compound  system  method  remark  activation free energy at 25 °C (largest rise from the reactants or any earlier minimum) [kJ mol⁻¹]
neutral Si–O bond hydrolysis in Si(OSiH3)(OH)2–OSiH3 (SiO2 cluster model) in water  no further explicit waters, etchant at 1 mol/L, an alternative to the lowest path found, associative path  ωB97M-V/SMD//B3LYP-D4  this method missed its lab check  145.1